We ran DFT-HSE06 on interstitial Ag in diamond cubic Si [Fd-3m] (in the lowest form on its migration path) (remark: the same calculation in r2SCAN missed its lab check) and found that its elastic dipole P at charge +1, Fermi level at the valence band maximum, with Pij = P δij (positive for expansion of the host) is 8.8 eV.
When a Sn atom occupying an Al lattice site in CsCl-type NiAl is calculated with DFT-PBEsol (remark: not checked against measurements), the elastic dipole P, with Pij = P δij (positive for expansion of the host) is 7.8 eV.
When Co on Si's site in 3C-SiC [F-43m] (in its lowest form at each charge) is calculated with DFT-r2SCAN (remark: not checked against measurements), the elastic dipole P at charge +1, Fermi level at the valence band maximum, with Pij = P δij (positive for expansion of the host) is -0.4 eV.